Simulation summary

With ωB97X-D3(BJ), we obtain for an intermediate of the gas-phase silylation RuF5 + Si2Cl6 → Ru(SiCl3)F4 + SiCl3F (quartet, whose only reacting bonds are the old Ru-F and the new Si-F) a Ru-F distance (bond that the reaction breaks) of 2.22 Å, a Ru-F Mayer bond order (bond that the reaction breaks) of 0.17, a Si-Si distance (bond that the reaction breaks) of 5.71 Å, a Si-Si Mayer bond order (bond that the reaction breaks) of 0.00, a Ru-Si distance (bond that the reaction forms) of 3.46 Å and a Ru-Si Mayer bond order (bond that the reaction forms) of 0.00.